compound & case & theory & shortest intracluster Nb–Nb distance [Å] & closest contact with a surface N atom [Å] & cluster charge by Bader (QTAIM) partitioning [e] & Σm_Hirshfeld over the cluster atoms (spin only) [μB] & cluster–support adhesion energy, E_adh (gas-phase cluster fixed in the adsorbed geometry as reference, positive for binding) [eV] \\
\hline
a 5-atom Nb cluster on bare β-Mo2N(001) & lowest flat-lying form & PBEsol & 2.52 & 2.00 & 1.43 & 0.0 & 19.19 \\